Simulation summary

## reaction cyclo[C(CH2CH3)CH2CH2CHCH]* → EtCpH* + H* on Co/Si-terminated CoSi2(110), EtCpH: 1-ethylcyclopentadiene
rev-vdW-DF2 results
C-H bond length in the transition state (breaking bond): 1.59 angstrom
abs(ν_imag) at the TS, rigid slab: 873 cm⁻¹
transition-state net Bader charge of the adsorbate: -0.74 e
zero-point vibrational energy correction to the forward reaction barrier: -0.16 eV

## CH3* -> CH2* + H* on δ-Ni2Si(100) with Ni termination, in the b < a < c setting
rev-vdW-DF2 results
remark: the saddle has no imaginary mode on a rigid slab
C-H bond length in the transition state (breaking bond): 2.14 angstrom
transition-state net Bader charge of the adsorbate: -0.86 e
zero-point vibrational energy correction to the forward reaction barrier: -0.13 eV

## CH3* → CH2* + H* step on the Al-terminated γ-TiAl(110) slab
rev-vdW-DF2 results
C-H bond length in the transition state (breaking bond): 1.58 angstrom
abs(ν_imag) at the TS, rigid slab: 540 cm⁻¹
transition-state net Bader charge of the adsorbate: -1.67 e
zero-point vibrational energy correction to the forward reaction barrier: -0.13 eV

## reaction Ru(cymene)(chd)* → Ru(cyclo[CH2CHCHCHCHCH])(cymene)* + H* on Ru(0001) precovered with 10.1 H per nm², 1.59 nm² cell, chd: 1,3-cyclohexadiene, cymene: p-cymene
rev-vdW-DF2 results
remark: the search may have missed a lower arrangement of the layer
C-H bond length in the transition state (breaking bond): 1.56 angstrom
abs(ν_imag) at the TS, rigid slab: 926 cm⁻¹
transition-state net Bader charge of the adsorbate: 0.07 e
zero-point vibrational energy correction to the forward reaction barrier: -0.12 eV

## CH2C(O)CHC(CH2)O* + O* → CH2C(O)CHC(CH)O* + OH* on Mo(111)
rev-vdW-DF2 results
C-H bond length in the transition state (breaking bond): 1.52 angstrom
H-O bond length in the transition state (forming bond): 1.27 angstrom
abs(ν_imag) at the TS, rigid slab: 1572 cm⁻¹
transition-state net Bader charge of the adsorbate: -2.79 e
zero-point vibrational energy correction to the forward reaction barrier: -0.17 eV

## reaction Co(tmeda)Cl2* → Co(CH3N(CH3)CH2CHN(CH3)CH3)Cl2* + H* on Al/Co-terminated CoAl(110), tmeda: tetramethylethylenediamine
rev-vdW-DF2 results
C-H bond length in the transition state (breaking bond): 1.56 angstrom
abs(ν_imag) at the TS, rigid slab: 972 cm⁻¹
transition-state net Bader charge of the adsorbate: -0.80 e
zero-point vibrational energy correction to the forward reaction barrier: -0.17 eV

## the reaction Ir(EtCp)(cod)* → Ir(cyclo[CCH2CH2CHCHCH2CH2CH])(EtCp)* + H* on Ir(111) precovered with 3.7 NH per nm², 1.61 nm² cell, cod: 1,5-cyclooctadiene
rev-vdW-DF2 results
remark: the search may have missed a lower arrangement of the layer
C-H bond length in the transition state (breaking bond): 1.72 angstrom
abs(ν_imag) at the TS, rigid slab: 735 cm⁻¹
transition-state net Bader charge of the adsorbate: 0.03 e
zero-point vibrational energy correction to the forward reaction barrier: -0.23 eV

## CH2NC(a) → CHNC(a) + H(a) on the Ni(111) facet
rev-vdW-DF2 results
C-H bond length in the transition state (breaking bond): 1.67 angstrom
abs(ν_imag) at the TS, rigid slab: 836 cm⁻¹
transition-state net Bader charge of the adsorbate: -0.73 e
zero-point vibrational energy correction to the forward reaction barrier: -0.16 eV